Computed values

When a pair of substitutional molybdenum (replacing copper) and interstitial carbon atoms in cubic copper [Fm-3m] (separated by 4.09 Å, 1 host atom adjacent to both, 6 Cu around C, 108-site supercell) is calculated with PBEsol on rescaled r2SCAN geometries (remark: not checked against measurements), the binding energy (positive for attraction) is 0.033 eV.